First-principles data

We ran DFT-r2SCAN on full-Heusler Ni2TiSn and found that its shear modulus μ is 46 GPa and its Young's modulus (Y) is 127 GPa. We ran DFT-r2SCAN on AlTi6O3 [P6_3/mmc] and found that its shear modulus μ is 123 GPa and its Young's modulus (Y) is 303 GPa. We ran DFT-r2SCAN on Mn2ZrO6 [Pbcn] and found that its shear modulus μ is 125 GPa and its Young's modulus (Y) is 317 GPa. We ran r2SCAN+rVV10 on Mn4Fe(OH)10F9·2H2O [P1] and found that its shear modulus μ is 20 GPa and its Young's modulus (Y) is 51 GPa. We ran r2SCAN+rVV10 on CsSc16Hf6Te36 [P2/m] and found that its shear modulus μ is 13 GPa and its Young's modulus (Y) is 33 GPa. When Sr2Ca3Cr2O7 [Immm] is calculated with DFT-r2SCAN, the shear modulus μ is 74 GPa and the Young's modulus (Y) is 182 GPa. When Ca13Pb2Ti15Tc2O48 [P1] is calculated with DFT-r2SCAN, the shear modulus μ is 90 GPa and the Young's modulus (Y) is 228 GPa. We ran r2SCAN+rVV10 on Ag3Al5S9 [Cc] and found that its shear modulus μ is 21 GPa and its Young's modulus (Y) is 57 GPa. When CuIn2PSe2 [I-4m2] is calculated with r2SCAN+rVV10, the shear modulus μ is 26 GPa and the Young's modulus (Y) is 69 GPa. We ran DFT-r2SCAN on Y2CoRuGa2 [Pmc2_1] and found that its shear modulus μ is 43 GPa and its Young's modulus (Y) is 113 GPa. We ran r2SCAN+rVV10 on Bi3AsTe3 [P2_1/m] and found that its shear modulus μ is 18 GPa and its Young's modulus (Y) is 45 GPa. When HfZr2WC4 [P6_3mc] is calculated with DFT-r2SCAN, the shear modulus μ is 196 GPa and the Young's modulus (Y) is 473 GPa. We ran DFT-r2SCAN on rutile TaO2 [P4_2/mnm] and found that its shear modulus μ is 115 GPa and its Young's modulus (Y) is 302 GPa. When Mg2PtSi [P6_3/mmc] is calculated with DFT-r2SCAN, the shear modulus μ is 68 GPa and the Young's modulus (Y) is 169 GPa. When YPd4AgHg [I-4m2] is calculated with DFT-r2SCAN, the shear modulus μ is 31 GPa and the Young's modulus (Y) is 86 GPa. We ran DFT-r2SCAN on RhGe [Pnma] and found that its shear modulus μ is 66 GPa and its Young's modulus (Y) is 175 GPa. We ran DFT-r2SCAN on Ag8MgAl7O16 [R-3m] and found that its shear modulus μ is 60 GPa and its Young's modulus (Y) is 161 GPa. When HoPt [Cmcm] is calculated with DFT-r2SCAN, the shear modulus μ is 36 GPa and the Young's modulus (Y) is 97 GPa. When Ti2ReNi2Ga [P-3m1] is calculated with DFT-r2SCAN, the shear modulus μ is 74 GPa and the Young's modulus (Y) is 197 GPa. We ran DFT-r2SCAN on BaAg3ZnTa3O12 [R-3] and found that its shear modulus μ is 76 GPa and its Young's modulus (Y) is 200 GPa. When Ba2AuI3 [P2_1/m] is calculated with r2SCAN+rVV10, the shear modulus μ is 12 GPa and the Young's modulus (Y) is 31 GPa. When Zr3TiSn4O12 [P1] is calculated with DFT-r2SCAN, the shear modulus μ is 39 GPa and the Young's modulus (Y) is 95 GPa. We ran DFT-PBEsol on Hf3Ge [I-4] and found that its shear modulus μ is 66 GPa and its Young's modulus (Y) is 169 GPa. When LuCuO2 [R-3m] is calculated with DFT-r2SCAN, the shear modulus μ is 40 GPa and the Young's modulus (Y) is 110 GPa. When Sc4GeTe3 [Cmmm] is calculated with r2SCAN+rVV10, the shear modulus μ is 44 GPa and the Young's modulus (Y) is 110 GPa. When Ni2W(CN)8 [I4/mcm] is calculated with DFT-r2SCAN, the shear modulus μ is 18 GPa and the Young's modulus (Y) is 47 GPa. When BaSnO3 (Pm-3m) is measured, the shear modulus is 99.9 GPa (cubic, ceramic) and the Young's modulus is 244 GPa (cubic, ceramic). We ran DFT-r2SCAN on cubic perovskite BaSnO3 and found that its shear modulus μ is 103 GPa and its Young's modulus (Y) is 253 GPa. We ran DFT-r2SCAN on LaAlB4 [Pbam] and found that its shear modulus μ is 136 GPa and its Young's modulus (Y) is 319 GPa. We ran DFT-r2SCAN on CaNi3ZnC [P6/mmm] and found that its shear modulus μ is 63 GPa and its Young's modulus (Y) is 163 GPa. We ran r2SCAN+rVV10 on LiAgSiTe3 [Cc] and found that its shear modulus μ is 11 GPa and its Young's modulus (Y) is 30 GPa. We ran r2SCAN+rVV10 on Sr5Y2O8 [Cmcm] and found that its shear modulus μ is 51 GPa and its Young's modulus (Y) is 131 GPa. When Ti3Au2C2 [R-3m] is calculated with DFT-r2SCAN, the shear modulus μ is 82 GPa and the Young's modulus (Y) is 214 GPa.